{"compound": "m-ZrO2 (001) slab in vacuum (P21/c, 6 cation layers)", "system": "2×1 cell, bare, 2 Sc_Zr + 1 V_O per 54 Å² cell, dopants in the second cation layer", "method": "r²SCAN+rVV10", "remark": "not checked against measurements; includes a move of the O vacancy to the surface", "mean effective coordination number of Sc": 6.2, "mean bond length of Sc [Å]": 2.156, "mean Bader charge of Sc [e]": 2.11, "shortest distance from Sc to Sc [Å]": 5.09, "shortest distance from Sc to O vacancy [Å]": 4.20, "mean change in the bond vectors far from the dopants [Å]": 0.02}